Calculations on the gas-phase dissociative electron attachment e⁻ + BMe2(OtBu) → BMe(OtBu) + CH3⁻ with CCSD(T)//ωB97X-D3(BJ) (remark: not checked against measurements) yield a thermochemical threshold energy at 0 K of 4.17 eV.

With CCSD(T)//ωB97X-D3(BJ), we obtain for the gas-phase ion-pair formation e⁻ + Sn(iPr)(NMe2) → Sn(NMe2)⁺ + iPr⁻ + e⁻ (remark: not checked against measurements) a thermochemical threshold energy at 0 K of 8.68 eV.

Calculations on the gas-phase dissociative ionization e⁻ + ScEt2(OH) → ScEt2 + OH⁺ + 2 e⁻ with CCSD(T)//ωB97X-D3(BJ) (remark: not checked against measurements) yield a thermochemical threshold energy at 0 K of 18.79 eV.

Calculations on the gas-phase dissociative ionization e⁻ + TiH(iPr)3 → TiH(iPr)2 + iPr⁺ + 2 e⁻ with PBE0-D3(BJ)//ωB97X-D3(BJ) (remark: not checked against measurements) yield a thermochemical threshold energy at 0 K of 9.55 eV.

With B2GP-PLYP-D3(BJ)//ωB97X-D3(BJ), we obtain for the gas-phase dissociative electron attachment e⁻ + RhCp(vtms) → Rh(vtms)⁻ + Cp (vtms: vinyltrimethylsilane) (remark: not checked against measurements) a thermochemical threshold energy at 0 K of 2.78 eV.

With CCSD(T)//ωB97X-D3(BJ), we obtain for the gas-phase dissociative ionization e⁻ + PMe2(NEtMe) → PMe(NEtMe) + CH3⁺ + 2 e⁻ (remark: not checked against measurements) a thermochemical threshold energy at 0 K of 12.76 eV.

Calculations on the gas-phase dissociative ionization e⁻ + SiCl2(NMe2) → SiCl2 + NMe2⁺ (rearranged) + 2 e⁻ with ωB97M-V//ωB97X-D3(BJ) (remark: not checked against measurements) yield a thermochemical threshold energy at 0 K of 7.87 eV.

Calculations on the gas-phase ion-pair formation e⁻ + LaCl3(NHMe2) → LaCl3⁻ + HNMe2⁺ + e⁻ with CCSD(T)//ωB97X-D3(BJ) (remark: not checked against measurements) yield a thermochemical threshold energy at 0 K of 8.28 eV.

With B2GP-PLYP-D3(BJ)//ωB97X-D3(BJ), we obtain for the gas-phase ionizing electron–TaF₄(NiPr₂) collision yielding TaF₄ + NiPr₂⁺ + 2e (fragment ion rearranged) (remark: not checked against measurements) a thermochemical threshold energy at 0 K of 8.58 eV.

With B2GP-PLYP-D3(BJ)//ωB97X-D3(BJ), we obtain for the gas-phase dissociative electron attachment e⁻ + ZrF4(NCMe) → ZrF3(NCMe) + F⁻ (NCMe: acetonitrile) (remark: not checked against measurements) a thermochemical threshold energy at 0 K of 3.05 eV.

With ωB97M-V//ωB97X-D3(BJ), we obtain for the gas-phase ionizing electron–BCl₂(NiPr₂) collision yielding BCl₂ + NiPr₂⁺ + 2e (fragment ion rearranged) (remark: not checked against measurements) a thermochemical threshold energy at 0 K of 9.89 eV.

With PBE0-D3(BJ)//ωB97X-D3(BJ), we obtain for the gas-phase dissociative ionization e⁻ + PMe2(tBu) → PMe(tBu) + CH3⁺ + 2 e⁻ (remark: not checked against measurements) a thermochemical threshold energy at 0 K of 13.02 eV.

With CCSD(T)//ωB97X-D3(BJ), we obtain for the gas-phase dissociative ionization e⁻ + GaPhCl2 → GaPhCl + Cl⁺ + 2 e⁻ (remark: not checked against measurements) a thermochemical threshold energy at 0 K of 17.34 eV.

Calculations on the gas-phase ion-pair formation e⁻ + Pt(MeCp)HMe2 → Pt(MeCp)HMe⁺ + CH3⁻ + e⁻ with r2SCAN-D4//ωB97X-D3(BJ) (remark: not checked against measurements) yield a thermochemical threshold energy at 0 K of 9.10 eV.

With ωB97M-V//ωB97X-D3(BJ), we obtain for the gas-phase ion-pair formation e⁻ + Ti(OMe)4(NHMe2) → Ti(OMe)4⁻ + HNMe2⁺ + e⁻ (remark: not checked against measurements) a thermochemical threshold energy at 0 K of 8.31 eV.

With CCSD(T)//ωB97X-D3(BJ), we obtain for the gas-phase dissociative ionization e⁻ + Mo(CO)3(NH3) → Mo(CO)3 + NH3⁺ + 2 e⁻ (remark: not checked against measurements) a thermochemical threshold energy at 0 K of 11.47 eV.

Calculations on the gas-phase ion-pair formation e⁻ + SbCl3(PMe3) → SbCl2(PMe3)⁺ + Cl⁻ + e⁻ with B2GP-PLYP-D3(BJ)//ωB97X-D3(BJ) (remark: not checked against measurements) yield a thermochemical threshold energy at 0 K of 5.61 eV.

Calculations on the gas-phase dissociative electron attachment e⁻ + Mg(OH)(acac) → Mg(acac)⁻ + OH (acac: acetylacetonato) with r2SCAN-D4//ωB97X-D3(BJ) (remark: not checked against measurements) yield a thermochemical threshold energy at 0 K of 4.27 eV.

Calculations on the gas-phase dissociative electron attachment e⁻ + CoCp(CO)(SMe2) → Co(CO)(SMe2) + Cp⁻ with ωB97M-V//ωB97X-D3(BJ) (remark: not checked against measurements; the double hybrid and the other functionals disagree; a ground state's spin is unsure) yield a thermochemical threshold energy at 0 K of 1.27 eV.

Calculations on the gas-phase dissociative ionization e⁻ + Co(SiCl3)(CO) → Co(SiCl3) + CO⁺ + 2 e⁻ with CCSD(T)//ωB97X-D3(BJ) (remark: not checked against measurements) yield a thermochemical threshold energy at 0 K of 15.51 eV.

With PBE0-D3(BJ)//ωB97X-D3(BJ), we obtain for the gas-phase dissociative electron attachment e⁻ + Al(OH)(Me-amd)2 → Al(Me-amd)2⁻ (rearranged) + OH (Me-amd: N,N'-dimethylacetamidinato) (remark: not checked against measurements) a thermochemical threshold energy at 0 K of 5.24 eV.

With CCSD(T)//ωB97X-D3(BJ), we obtain for the gas-phase dissociative electron attachment e⁻ + TaEtCl4 → TaEtCl3⁻ + Cl (remark: not checked against measurements; a ground state's spin is unsure) a thermochemical threshold energy at 0 K of 2.49 eV.

Calculations on the gas-phase dissociative ionization e⁻ + Hf(NMe2)3(NSi2H6) → Hf(NMe2)3⁺ + NSi2H6 + 2 e⁻ with ωB97M-V//ωB97X-D3(BJ) (remark: not checked against measurements) yield a thermochemical threshold energy at 0 K of 10.43 eV.

Calculations on the gas-phase dissociative electron attachment e⁻ + Hf(NMe2)3(O2CH) → Hf(NMe2)3⁻ + O2CH with PBE0-D3(BJ)//ωB97X-D3(BJ) (remark: not checked against measurements) yield a thermochemical threshold energy at 0 K of 5.58 eV.